r2SCAN+rVV10 run on bare (111) face of copper, trichloro(cyclopentadienyl)hafnium adsorbed, supercell area of 0.88 nm² finished: nearest-neighbour distance from the molecule's Hf to surface Cu = 2.65 Å, nearest-neighbour distance from the molecule's Cl to surface Cu = 2.46 Å, largest relative Hf–Cl bond length change (elongation) in the adsorbed molecule = 10 %, Q_Bader(adsorbate) = -0.16 e